First-principles data

r2SCAN on r2SCAN+rVV10 geometries gives an O atom (bonded to O and 2 Hf of the surface) of adsorbed atomic O on amorphous HfO2 with 6.7 F atoms/nm² (adsorbed at an areal density of 0.84/nm²) (remark: one small patch, and a learned potential made the glass; the surface is metastable, as it has a lower form; a bond of the surface opens) a ground-state Bader charge of O of -0.66 e.
r2SCAN on r2SCAN+rVV10 geometries predicts that a surface O atom (bonded to Si, and to Zr of the adsorbate; 0.5 Å below the adsorbate-free surface's top heavy atom; one of 3 alike) beside the adsorbed product of the step O-H* + (O)2Zr(C5H5)(NMe2)* → (O)3Zr(C5H5)* + HNMe2 (earlier: ZrCp(NMe2)3 binds at O-H and loses NMe2 as HNMe2, then the grafted group loses NMe2 as HNMe2 to another O-H) on amorphous SiO2 with 4.1 OH per nm² (coverage 0.69 per nm²) (remark: one small patch, and a learned potential made the glass; the surface is metastable, as it has a lower form; the product may have lower forms) has a ground-state Bader charge of O of -1.46 e, a Bader charge on O in the core-hole state, including the charge of the hole of -0.84 e and a spread of initial-state O 1s binding-energy shifts over like sites (maximum minus minimum) of 0.29 eV.